Simulation summary

(10-10)-oriented α-LiIO3 surface, d_slab = 4.7 Å; PBEsol; γ_surf 0.3 J/m2
(110)-oriented tetragonal Mn2Fe2PdNi3 surface in #123, d_slab = 5.6 Å; PET-OMat-S (machine-learned potential); γ_surf 1.9 J/m2
(100)-oriented tetragonal Ag2HgGeSe4 surface in #121, d_slab = 11.8 Å; vdW-DF-C09 (remark: doubtful: it includes the strain energy of another functional's geometry); γ_surf 0.6 J/m2
BaCuAs in P213, (001) surface, 9.9 Å film; PBEsol; γ_surf 0.7 J/m2
(010)-oriented orthorhombic Cr2CoC surface in #62, d_slab = 9.7 Å; MACE-MPA-0 (machine-learned potential); γ_surf 3.1 J/m2
(001)-oriented orthorhombic TiIrGe surface in #62, d_slab = 3.7 Å; SevenNet-l3i5 (machine-learned potential); γ_surf 1.5 J/m2
MgGa3 in Pm-3m, (111) surface, 7.2 Å film; WC (remark: doubtful: it includes the strain energy of another functional's geometry); γ_surf 0.6 J/m2
(010)-oriented orthorhombic Mg2ZrIr3 surface in #65, d_slab = 13.4 Å; HSE06 (remark: doubtful: it includes the strain energy of another functional's geometry); γ_surf 2.4 J/m2
(10-10)-oriented rhombohedral Cs2SnHgBr6 surface in #148, d_slab = 9.2 Å; LDA (remark: doubtful: it includes the strain energy of another functional's geometry); γ_surf 0.2 J/m2
(010)-oriented monoclinic CaP4 surface in #14, d_slab = 12.9 Å; LDA (remark: doubtful: it includes the strain energy of another functional's geometry); γ_surf 0.9 J/m2
Zr2Ta3Si4 in P21/c, (010) surface, 13.6 Å film; r²SCAN; γ_surf 2.6 J/m2
(100)-oriented orthorhombic SrZnGa2Sn surface in #44, d_slab = 8.9 Å; r²SCAN; γ_surf 0.6 J/m2
(11-20)-oriented hexagonal FeCoPt surface in #187, d_slab = 8.2 Å; EAM (force field); γ_surf 2.3 J/m2
Ba2SiO4 in P21/m, (010) surface, 5.7 Å film; PBEsol; γ_surf 0.5 J/m2
(110)-oriented tetragonal Y5Zn surface in #123, d_slab = 10.0 Å; WC (remark: doubtful: it includes the strain energy of another functional's geometry); γ_surf 1.1 J/m2
Ti5Mo3 in P4/mmm, (110) surface, 6.7 Å film; HSE06 (remark: doubtful: it includes the strain energy of another functional's geometry); γ_surf 2.3 J/m2